hybrid DFT (HSE06) run on baddeleyite-type HfO2, interstitial Ru, N↑ − N↓ equivalent to 1 μB at q = +3 and 2 μB at q = +2 (remark: a lower electronic state was found; the spin is unsure; from an extrapolated curve; such barriers missed their lab check, and real ones can be far lower) finished: classical electron-capture energy barrier from the crossing of the configuration-coordinate curves, initial charge +3 = 0.47 eV